Within r²SCAN, a neutral Ba vacancy (site 2 of 2) in Ba3HfFe2O9 in P-3m1 (30-atom cell, from the pure elements) is found to have an E_f of 8.77 eV.
Within GGA-PBEsol, a neutral Ag monovacancy (VAg) in LaPd4Ag2 in I4/mmm (28 atoms per supercell, pure elements as reference) is found to have an E_f of 1.64 eV.
Within r²SCAN+D3(BJ)-ATM+SOC, the neutral Zn self-interstitial (Zn(i)) in SrAu10Zn2 in P-1 (26 atoms per supercell, pure elements as reference) (remark: doubtful: it includes the strain energy of another functional's geometry) is found to have an E_f of 0.34 eV.
A neutral C monovacancy (VC) (next to 3 Si and 1 Sn) in Sn2Si4C3Ge3 in P1 (24 atoms per supercell, pure elements as reference) was studied in HSE (remark: doubtful: it includes the strain energy of another functional's geometry), where its E_f equals 0.19 eV.
Within HSE, a neutral Al monovacancy (VAl) (next to 6 Al and 8 Co) in IrCo4Al5 in Cmmm (40 atoms per supercell, pure elements as reference) (remark: doubtful: it includes the strain energy of another functional's geometry) is found to have an E_f of 3.27 eV.
Within r²SCAN+rVV10, the neutral Ca self-interstitial (Ca(i)) in CaI2 in R-3m (in the iodine-rich limit, using a cell of 36 atoms) is found to have an E_f of 7.70 eV.
Within SevenNet-0 (machine-learned potential), neutral O in an interstitial position (O(i)) in CaAuBi2 in P4/nmm (32 atoms per supercell, pure elements as reference) is found to have an E_f of -1.62 eV.
Within DFT-LDA, neutral H in an interstitial position (H(i)) in Rb2O in R-3m (in the rubidium-rich limit, using a cell of 24 atoms) (remark: doubtful: it includes the strain energy of another functional's geometry) is found to have an E_f of -1.50 eV.
A neutral Pd monovacancy (VPd) in Sr2PdAl in R3m (28 atoms per supercell, pure elements as reference) was studied in r²SCAN+rVV10 (remark: doubtful: it includes the strain energy of another functional's geometry), where its E_f equals 2.19 eV.
A neutral Pb vacancy (site 1 of 3) in Pb4Sn4Se3Te5 in Cm (32-atom cell, from the pure elements) was studied in DFT-LDA, where its E_f equals 1.41 eV.
A neutral Cu antisite on the Ni site (CuNi) in NiCu5 in Amm2 (in the nickel-rich limit, using a cell of 36 atoms) was studied in SevenNet-l3i5 (machine-learned potential), where its E_f equals -0.07 eV.
Within TM, a neutral Nb monovacancy (v(Nb)) (next to 4 Nb and 4 V) in Nb3V in Fm-3m (in the vanadium-rich limit, using a cell of 32 atoms) (remark: doubtful: it includes the strain energy of another functional's geometry) is found to have an E_f of 3.06 eV.
A neutral Ni antisite on the Fe site (NiFe) (next to 4 B, 1 Co, 3 Fe and 7 Ni) in Fe4CoNi3B4 in Amm2 (36 atoms per supercell, pure elements as reference) was studied in r²SCAN, where its E_f equals -0.12 eV.
A neutral Pt monovacancy (VPt) (next to 4 S and 2 Se) in Pt2S2SeTe in P2/m (24 atoms per supercell, pure elements as reference) was studied in r²SCAN-L (remark: doubtful: it includes the strain energy of another functional's geometry), where its E_f equals 2.78 eV.
Within r²SCAN+rVV10, a neutral Bi interstitial in Bi3Sb3Se2Te7 in P1 (30-atom cell, from the pure elements) is found to have an E_f of 1.55 eV.
A neutral S monovacancy (VS) (site 4 of 6) in TaW2S6 in Cm (27 atoms per supercell, pure elements as reference) was studied in optB88-vdW (remark: doubtful: it includes the strain energy of another functional's geometry), where its E_f equals 3.31 eV.